{"formula": "bare Si(100) slab with p(2×2) dimer buckling", "case": "surface Si atom (bonded to 3 Si, and to C of the adsorbate; 0.4 Å below the adsorbate-free surface's top heavy atom) beside intact adsorbed CF3COOH, surface coverage 0.85 nm⁻²", "xc": "r2SCAN+rVV10", "remark": "at best metastable, as a reacted form is lower", "shortest bond length Si-Si [Å]": 2.32, "longest bond length Si-Si [Å]": 2.34, "bond length Si-C (to the adsorbate) [Å]": 1.99}